Simulation summary

CuPbAs (space group P42/mmc) by PBEsol -> density 7.420 g/cm³, mean distance to the nearest neighbour 2.481 Å, lattice constant a 4.491 Å, lattice constant c 7.673 Å, mean distance from the Cu site to its 2 nearest neighbours 2.245 Å
TiSiO4 (space group Pmma) by LDA -> calculated smallest direct gap 3.280 eV
Ge3SiO8 (space group Cmmm), +1% biaxial strain in the (001) plane by PET-OMAD-S (machine-learned potential) -> energy relative to the unstrained cell 2.092 meV/atom, mean in-plane stress, positive in tension 3.602 GPa
Cu2ZnPbS4 (space group I-4) by PET-OMat-S (machine-learned potential) (remark: without LO-TO splitting) -> highest zone-center phonon 283 cm-1